Simulation summary

compound	case	functional	remark	result
hydroxylated α-cristobalite SiO2(101) with 4.9 single silanols per nm²	reaction Zr-O-H* + Hf(NMe2)4 → Zr-O-Hf(NMe2)3* + HNMe2 (next cycle's ligand exchange; following O-H* + ZrCl4 → O-ZrCl3* + HCl and then O-ZrCl3* + H2O → O-ZrCl2(OH)* + HCl and then O-ZrCl2(OH)* + H2O → O-ZrCl(OH)2* + HCl and then O-ZrCl(OH)2* + H2O → O-Zr(OH)3* + HCl; the grafted Zr is bonded to one O and one OH of the surface), 1.63 nm² simulation cell	r2SCAN+rVV10	-	transition-state Bader charge of the reacting Hf atom 2.50 e; transition-state Bader charge of the reacting N atom -1.25 e
scission of surface-bound RuCl2(CO) into surface-bound RuCl2 and CO on Ru(0001)	-	optB88-vdW//rev-vdW-DF2	this method puts whole depositions too far uphill	Δ_rE for separately adsorbed species -0.48 eV